Computed values

| compound | symmetry | case | functional | result |
|---|---|---|---|---|
| K2Pt(CN)4 | Pccn | - | r²SCAN | electron DOS effective mass 1.7 m₀; Nc at 300 K 5.3e+19 per cm³; energy difference between the first and second conduction bands 0.00 eV; valence-band hole effective mass 0.85 m₀; hole DOS effective mass 6.0 m₀; NV (300 K) 3.7e+20 per cm³ |
| (C8H14N2)Br2 | P-1 | - | r2SCAN+rVV10 | energy separation ΔE to the next valence band 0.00 eV |
| Ni2ZnGa | P4/mmm | - | r²SCAN | average Bader charge of Ni -0.30 e; average Bader charge of Zn 0.24 e; average Bader charge of Ga 0.35 e |
| tetragonal Al3GaAu4La2 | P-4m2 | - | r²SCAN | real part ε1 of the complex permittivity for 633 nm light -4.6; imaginary part of the relative permittivity at 633 nm 16 |
| trigonal AlZnLiF6 | P-31c | - | r2SCAN shifted to the HSE06 gap | refractive index in the long-wavelength limit 1.41; ion-clamped dielectric constant 2.00; refractive index at a wavelength of 589 nm 1.42; long-wavelength Δn 0.023; birefringence value (Δn) at λ = 589 nm 0.023; Abbe no. 120 |
| rhombohedral PtSe2 | R-3m | - | r2SCAN+rVV10 | stiffness coefficient c11 156 GPa; stiffness coefficient c12 55.7 GPa; stiffness coefficient c13 23.2 GPa; stiffness coefficient c33 28.3 GPa; stiffness coefficient c44 11.8 GPa; stiffness coefficient c14 2.6 GPa |
| NdTa7O19 | P-6c2 | - | r²SCAN | average Bader charge of Nd 2.31 e; average Bader charge of Ta 3.07 e; average Bader charge of O -1.25 e |
| α-Al2ZnS4 | - | - | r²SCAN | bulk modulus divided by modulus of rigidity 1.87; vl 7.04 km/s; shear wave velocity 3.93 km/s; average elastic wave velocity vm 4.38 km/s; characteristic Debye temperature Θ 498 K; minimum lattice thermal conductivity κ_min 1.2 W m-1 K-1 |
| rhombohedral AuCuF6 | R-3 | - | r²SCAN | pressure derivative of the band gap 64.9 meV/GPa; theoretical volumetric deformation potential of the energy gap -1.31 eV; theoretical direct band gap deformation potential ∂Eg,dir/∂ln V -0.37 eV; volume dependence of the magnetic moment, ∂ln m/∂ln V -0.95; K 20.3 GPa |
| monoclinic Ni7Ge3 | C2/m | - | r²SCAN | real part ε1 of the complex permittivity for 633 nm light -7.1; imaginary part of the relative permittivity at 633 nm 20 |
| rhombohedral FeLi4H6 | R-3c | - | HSE06 | theoretical band gap 3.87 eV |
| Tl2HgGeSe4 | I-42m | - | r2SCAN with spin–orbit coupling | hole-band spin splitting 0.00 meV; conduction-band spin splitting Δc 0.00 meV; spin-splitting strength α in the conduction band 0.06 eV Å |
| ZrRuI6 | P31m | - | r2SCAN with spin–orbit coupling | r²SCAN energy gap with spin-orbit interaction 1.34 eV |
| Ca3Ir7B2 | R-3m | - | r²SCAN | nearest-neighbour Ir–B distance 2.16 Å; NN Ir–Ir separation 2.68 Å; nearest-neighbour Ca–Ir distance 3.11 Å |
| monoclinic NbGaCa2O6 | C2/m | - | r²SCAN | stiffness coefficient c46 6.6 GPa |
| V2Ni5Ru | Pbam | - | r²SCAN | ρλ product along the least favorable axis 29.6 ×10⁻¹⁶ Ω m² |
| Chevrel-phase Mo6SnSe8 | - | - | r²SCAN | density of states at the Fermi level 0.45 per eV per atom |
| tetragonal SnZn3Au4La2 | P-4m2 | - | r²SCAN | theoretical band gap 0.00 eV |
| (H3O)Fe(AsF6)2F | Pnma | - | HSE06 | theoretical smallest valence-to-conduction band separation at the same k-point 3.29 eV |
| cubic PaPtK2O6 | Fm-3m | - | r²SCAN | plasma frequency ωp 2.44 eV; rms Fermi velocity ⟨v_F²⟩^(1/2) 2.65 ×10⁵ m/s; bulk resistivity × electron mean free path 22.0 ×10⁻¹⁶ Ω m² |
| cubic Pt2CuSe4 | Fd-3m | - | r²SCAN | nearest-neighbour Cu–Se distance 2.43 Å; nearest-neighbour Pt–Se distance 2.53 Å |
| orthorhombic Sn8Ni3La4 | Pmm2 | - | r²SCAN | La 5d partial density of states at the Fermi level per eV per La atom 0.55; La 4f partial density of states at the Fermi level per eV per La atom 0.085; Ni 3d partial density of states at the Fermi level per eV per Ni atom 0.53; Sn 5s partial density of states at the Fermi level per eV per Sn atom 0.036; Sn 5p partial density of states at the Fermi level per eV per Sn atom 0.26 |
| triclinic BaCu2P2O8 | P-1 | - | r²SCAN | stiffness coefficient c11 92.5 GPa; stiffness coefficient c12 23.2 GPa; stiffness coefficient c13 47.2 GPa; stiffness coefficient c22 96.6 GPa; stiffness coefficient c23 42.9 GPa; stiffness coefficient c33 128 GPa |
| monoclinic C12H14N2O6S | C2/c | - | r2SCAN+rVV10 | number of 2p electrons per carbon atom in filled states 2.7; normalized first moment of the occupied C 2p projected density of states about the VBM -5.03 eV; number of 1s electrons per hydrogen atom in filled states 0.7; normalized first moment of the occupied H 1s projected density of states about the VBM -5.24 eV; number of 2p electrons per oxygen atom in filled states 4.6; normalized first moment of the occupied O 2p projected density of states about the VBM -4.28 eV |
| monoclinic NpSrRb2O4 | P2/m | - | r²SCAN | electron DOS effective mass 16 m₀; Nc at 300 K 1.6e+21 per cm³; energy difference from the first conduction band to the next with the same spin 0.07 eV; exchange splitting between the conduction band minima of the two spin channels 0.40 eV; valence-band hole effective mass 10 m₀; hole DOS effective mass 5.8 m₀ |
| cubic MnMg3K4F12 | Im-3m | - | r2SCAN+U | magnetic moment per atom 0.25 μB per atom |
| monoclinic Nd2CeRb3Se6 | C2/m | - | r2SCAN+rVV10 | mean Rb Bader volume 28.7 Å³; mean Ce Bader volume 21.6 Å³; mean Nd Bader volume 20.3 Å³; mean Se Bader volume 40.2 Å³ |
| hexagonal Nb4PdSe8 | P63/mmc | - | r²SCAN | plasma frequency ωp 1.85 eV; rms Fermi velocity ⟨v_F²⟩^(1/2) 1.99 ×10⁵ m/s; bulk resistivity × electron mean free path 30.1 ×10⁻¹⁶ Ω m²; min. plasma freq. 1.79 eV; maximum plasma energy ħω_p 1.95 eV; resistivity × MFP along the best axis 28.3 ×10⁻¹⁶ Ω m² |
| trigonal TaCu2F8 | P-3m1 | - | r2SCAN+U | magnetic moment per atom 0.09 μB per atom |
| orthorhombic Zn2RhCa2 | Immm | - | r²SCAN | Vzz at the Zn nucleus 6.55 ×10²¹ V/m²; electric field gradient asymmetry η at the zinc nucleus 0.55; magnitude of CQ(Zn) 19.3 MHz; highest NQR transition frequency for Zn 5.50 MHz |
| cubic Co21B6Sb2 | Fm-3m | recoil-free γ-ray resonance absorption by antimony-121 | r²SCAN | isomer shift at Sb nuclei (InSb standard) 3.11 mm/s; Sb quadrupole coupling constant 0.00 mm/s |
| TlAg2SnBr8 | P-1 | - | r2SCAN+rVV10 shifted to the HSE06 gap | refractive index in the long-wavelength limit 3.25; ion-clamped dielectric constant 10.6; refractive index at a wavelength of 589 nm 1.99; long-wavelength Δn 2.156; birefringence value (Δn) at λ = 589 nm 1.341; direct absorption edge (α = 1 μm⁻¹) 0.64 eV |